Calculated properties

Within HSE, a Pb_Co center in L10 CoPt (1 in 16) (remark: doubtful: it includes the strain energy of another functional's geometry) is found to have a substitution energy E_sub of 0.08 eV. Within PBEsol+DMFT, Ba1 Cu1 I1 O6 (P312) is found to have a long-time d-shell moment in the paramagnet (maximum over sites) of 1.587 μB and a max. d-shell μ_inst of 1.677 μB.